Calculated properties

[PBEsol with a finer k-mesh on r²SCAN+rVV10 geometries] w-Al0.67Sc0.33N(0001) capacitor (Mo(110) electrodes, shorted, V = 0), 8 cation planes thick, ordered alloy with zigzag chains of the rarer cation, bcc Mo strained to fit the film, abrupt single-domain model, with Al in place of the metal of the electrode's first plane at its top interface, polarized toward the top interface (remark: the same calculation in HSE06 missed its lab check; an electrode reconstructed): electron barrier (interface that the polarization points away from) = 0.81 eV, electron barrier (interface that the polarization points toward) = 1.09 eV, hole barrier (interface that the polarization points away from) = 2.05 eV, hole barrier (interface that the polarization points toward) = 1.77 eV
[PBEsol with a finer k-mesh on r²SCAN+rVV10 geometries] a shorted capacitor of polar (Pca21) Hf0.5Zr0.5O2 (001) between W(110) electrodes, 8 cation planes thick, ordered alloy, bcc W strained to fit the film, abrupt single-domain model, polarization counted from cubic fluorite, with Al in place of all the outermost cations and 1/2 O removed for each outermost cation at its top interface, polarized toward the top interface (remark: the same calculation in HSE06 missed its lab check): electron barrier (interface that the polarization points toward) = 1.43 eV
[HSE06 band edges on the r²SCAN+rVV10 line-up] MFM capacitor at V = 0 (film: Pca21 ZrO2 (001), both electrodes: Mo (110)), 8 cation planes thick, bcc Mo strained to fit the film, abrupt single-domain model, polarization counted from cubic fluorite, with 1/2 N added for each outermost cation at its top interface, polarized away from the top interface (remark: this method missed its lab check): electron barrier (interface that the polarization points away from) = 1.92 eV, electron barrier (interface that the polarization points toward) = 1.86 eV, hole barrier (interface that the polarization points away from) = 3.63 eV, hole barrier (interface that the polarization points toward) = 3.70 eV
[r²SCAN+rVV10] short-circuited TiN(111)/Pca2_1-Hf0.5Zr0.5O2(001)/TiN(111) heterostructure with each electrode terminated by its Ti plane, 8 cation planes thick, ordered alloy, rock-salt TiN strained to fit the film, abrupt single-domain model, polarization counted from cubic fluorite, with Hf in place of all the outermost cations at its top interface, polarized away from the top interface (remark: the same calculation in HSE06 missed its lab check; the film became distorted at an interface): electron barrier (interface that the polarization points away from) = 0.84 eV, electron barrier (interface that the polarization points toward) = 0.39 eV, hole barrier (interface that the polarization points away from) = 3.75 eV, hole barrier (interface that the polarization points toward) = 4.19 eV
[HSE06 band edges on the r²SCAN+rVV10 line-up] polar orthorhombic Hf0.5Zr0.5O2(111) thin film (space group Pca2_1) with platinum (111) top and bottom electrodes shorted together, 6 cation planes thick, ordered alloy, fcc Pt strained to fit the film, abrupt single-domain model, polarization counted from cubic fluorite, with Si in place of all the outermost cations at its top interface, polarized toward the top interface (remark: this method missed its lab check; an electrode reconstructed; rough, as the potential in the film isn't linear): electron barrier (interface that the polarization points away from) = 2.64 eV, electron barrier (interface that the polarization points toward) = 2.25 eV, hole barrier (interface that the polarization points away from) = 3.05 eV, hole barrier (interface that the polarization points toward) = 3.44 eV
[LDA on r²SCAN+rVV10 geometries] RuAl(110)/Pca2_1-Hf0.5Zr0.5O2(001)/RuAl(110) heterostructure under short-circuit boundary conditions, 8 cation planes thick, ordered alloy, CsCl-type RuAl strained to fit the film, abrupt single-domain model, polarization counted from cubic fluorite, with 1/2 O removed and 1/2 N added for each outermost cation at its top interface, polarized away from the top interface (remark: the same calculation in HSE06 missed its lab check): electron barrier (interface that the polarization points away from) = 1.33 eV, electron barrier (interface that the polarization points toward) = 1.35 eV, hole barrier (interface that the polarization points away from) = 2.66 eV, hole barrier (interface that the polarization points toward) = 2.64 eV
[HSE06 band edges on the r²SCAN+rVV10 line-up] shorted capacitor of wurtzite Al0.67Sc0.33N (0001) on Pt(111) and under Nb-ended NbN(111), 8 cation planes thick, ordered alloy with zigzag chains of the rarer cation, fcc Pt and rock-salt NbN strained to fit the film, abrupt single-domain model, polarized away from the top interface (remark: this method missed its lab check; the top electrode is strained by up to 5.0%): electron barrier (interface that the polarization points away from) = 1.57 eV, electron barrier (interface that the polarization points toward) = 2.59 eV, hole barrier (interface that the polarization points away from) = 2.71 eV, hole barrier (interface that the polarization points toward) = 1.69 eV
[PBEsol with a finer k-mesh on r²SCAN+rVV10 geometries] a shorted capacitor of wurtzite Al0.86B0.14N (0001) between WSi2(110) electrodes, 8 cation planes thick, ordered alloy with zigzag chains of the rarer cation, tetragonal WSi2 strained to fit the film, single domain (remark: the same calculation in HSE06 missed its lab check; an interface reacted): electron barrier (interface that the polarization points away from) = 2.57 eV, electron barrier (interface that the polarization points toward) = 2.10 eV, hole barrier (interface that the polarization points away from) = 1.81 eV, hole barrier (interface that the polarization points toward) = 2.29 eV
[PBEsol on r²SCAN+rVV10 geometries] a shorted capacitor of polar (Pca21) ZrO2 (111) between Co(0001) electrodes, 6 cation planes thick, hcp Co strained to fit the film, abrupt single-domain model, polarization counted from cubic fluorite (remark: the same calculation in HSE06 missed its lab check; an electrode reconstructed): electron barrier (interface that the polarization points away from) = 1.21 eV, electron barrier (interface that the polarization points toward) = 1.23 eV, hole barrier (interface that the polarization points away from) = 2.59 eV, hole barrier (interface that the polarization points toward) = 2.57 eV
[HSE06 band edges on the r²SCAN+rVV10 line-up] short-circuited TiN(111)/Pca2_1-ZrO2(001)/TiN(111) heterostructure with each electrode terminated by its Ti plane, 8 cation planes thick, rock-salt TiN strained to fit the film, abrupt single-domain model, polarization counted from cubic fluorite, with 1/2 O added for each outermost cation at its top interface, polarized away from the top interface (remark: this method missed its lab check; a band edge is near the Fermi level in r2SCAN+rVV10, so carriers may spill into the film; electrons in the film probably pin an interface's barrier): electron barrier (interface that the polarization points away from) = 0.97 eV, electron barrier (interface that the polarization points toward) = 0.65 eV, hole barrier (interface that the polarization points away from) = 4.59 eV, hole barrier (interface that the polarization points toward) = 4.91 eV
[PBEsol on r²SCAN+rVV10 geometries] a shorted capacitor of polar (Pca21) Hf0.5Zr0.5O2 (001) between Si-ended CoSi2(001) electrodes, 8 cation planes thick, ordered alloy, fluorite-type CoSi2 strained to fit the film, abrupt single-domain model, polarization counted from cubic fluorite, with 1/2 O removed for each outermost cation at its top interface, polarized toward the top interface (remark: the same calculation in HSE06 missed its lab check; the electrode is strained by up to 5.1%): electron barrier (interface that the polarization points away from) = 1.26 eV, electron barrier (interface that the polarization points toward) = 1.12 eV, hole barrier (interface that the polarization points away from) = 2.76 eV, hole barrier (interface that the polarization points toward) = 2.90 eV
[PBEsol on r²SCAN+rVV10 geometries] shorted thin-film capacitor of wurtzite-structured Al0.67Sc0.33N(0001) with Ti-terminated TiN(111) as top and bottom electrodes, 8 cation planes thick, ordered alloy with zigzag chains of the rarer cation, rock-salt TiN strained to fit the film, single domain, with In in place of all the outermost cations at its top interface, polarized away from the top interface (remark: the same calculation in HSE06 missed its lab check; the electrode is strained by up to 5.6%; an interface reacted): electron barrier (interface that the polarization points away from) = 1.57 eV, electron barrier (interface that the polarization points toward) = 1.35 eV, hole barrier (interface that the polarization points away from) = 1.13 eV, hole barrier (interface that the polarization points toward) = 1.35 eV
[PBEsol on r²SCAN+rVV10 geometries] w-AlN(0001) parallel-plate capacitor (TaC(110) plates, shorted, V = 0), 8 cation planes thick, rock-salt TaC strained to fit the film, abrupt single-domain model (remark: the same calculation in HSE06 missed its lab check; an electrode reconstructed): electron barrier (interface that the polarization points away from) = 2.23 eV, electron barrier (interface that the polarization points toward) = 2.14 eV, hole barrier (interface that the polarization points away from) = 1.99 eV, hole barrier (interface that the polarization points toward) = 2.08 eV
[LDA on r²SCAN+rVV10 geometries] (0001)-oriented wurtzite-type Al0.86Sc0.14N between Co(0001) electrodes at zero bias, 8 cation planes thick, ordered alloy with zigzag chains of the rarer cation, hcp Co strained to fit the film, abrupt single-domain model (remark: the same calculation in HSE06 missed its lab check; an electrode reconstructed): electron barrier (interface that the polarization points away from) = 1.55 eV, electron barrier (interface that the polarization points toward) = 1.74 eV, hole barrier (interface that the polarization points away from) = 1.79 eV, hole barrier (interface that the polarization points toward) = 1.60 eV
[PBEsol on r²SCAN+rVV10 geometries] a shorted capacitor of wurtzite Al0.75Y0.25N (0001) between Zr(0001) electrodes, 8 cation planes thick, ordered alloy with zigzag chains of the rarer cation, hcp Zr strained to fit the film, single domain (remark: the same calculation in HSE06 missed its lab check; an interface reacted; a band edge is near the Fermi level in r2SCAN+rVV10, so carriers may spill into the film): electron barrier (interface that the polarization points away from) = 0.00 eV, electron barrier (interface that the polarization points toward) = 1.11 eV, hole barrier (interface that the polarization points away from) = 2.72 eV, hole barrier (interface that the polarization points toward) = 1.61 eV
[PBEsol with a finer k-mesh on r²SCAN+rVV10 geometries] a shorted capacitor of tetragonal (P4mm) BaTiO3 (001) between Pt(001) electrodes, 17 cation planes thick, ending in TiO2, fcc Pt strained to fit the film, abrupt single-domain model, with Sn in place of all the outermost cations at its top interface, polarized toward the top interface (remark: the same calculation in HSE06 missed its lab check): electron barrier (interface that the polarization points away from) = 0.36 eV, electron barrier (interface that the polarization points toward) = 1.39 eV, hole barrier (interface that the polarization points away from) = 1.49 eV, hole barrier (interface that the polarization points toward) = 0.45 eV